Simulation summary

| crystal | system | theory | remark | result |
|---|---|---|---|---|
| HCN adsorbate on IrSi(011) with Si termination, indexed with axes b < a < c | - | detailed balance with unit sticking on r2SCAN+rVV10//rev-vdW-DF2 | the same calculation in rev-vdW-DF2 missed its lab check on binding energies | log10 of the desorption rate constant in s⁻¹ (200 °C) 0.9; log10 of the desorption rate constant in s⁻¹ (300 °C) 3.7; log10 of the desorption rate constant in s⁻¹ (400 °C) 5.6 |
| a-In-Zn-O (cation ratio In:Zn = 1:5) | Zn atom (neighbours O at 1.95, 1.98, 2.01 and 2.26 Å; nearest metal Zn at 2.83 Å; 2.08 Å from the defect) at an O vacancy (charge +1; the missing O was bonded to 2 In and 2 Zn; nearest metals In at 2.0 Å, Zn at 2.1 Å, In at 2.5 Å, Zn at 2.6 Å and Zn at 3.4 Å) | LAK on r2SCAN geometries | not checked against measurements; a learned potential made the glass; it may ionize in a larger cell; the isotropic part lacks core polarization; this form is never the stable one in HSE06 | isotropic ⁶⁷Zn hyperfine coupling 10.6 MHz; principal ⁶⁷Zn hyperfine value (smallest in size) 8.9 MHz; principal ⁶⁷Zn hyperfine value (middle in size) 10.0 MHz; principal ⁶⁷Zn hyperfine value (largest in size) 12.8 MHz |
| clean Ir(111) surface | surface Ir atom (bonded to 9 Ir, and to Hf of the adsorbate; level with the adsorbate-free surface's top heavy atom; one of 3 alike) beside reacted HfI4 (split into HfI3 (on Ir) and I (on Ir)), surface coverage 0.98 nm⁻² | r2SCAN ΔSCF on r2SCAN+rVV10 geometries | its lab check passed, but had no case like this; other products may be lower | core-level Ir 4f7/2 binding energy (from the Fermi level, calibrated to one measured line) 60.33 eV; core-level Ir 4f7/2 binding-energy shift (relative to the substrate's own line) -0.48 eV; initial-state part of the Ir 4f7/2 shift (relative to the substrate's own line) -0.60 eV; final-state (screening) part of the Ir 4f7/2 shift (relative to the substrate's own line) 0.12 eV |
| gaseous MoF5I | - | PBE0-D3(BJ) | - | dipole moment 2.18 D; HOMO energy -8.92 eV; calculated HOMO-LUMO gap 3.35 eV; zero-point energy 32.8 kJ/mol; standard entropy at 298 K 395 J/(mol K); harmonic wavenumber of the strongest infrared band 725 cm-1 |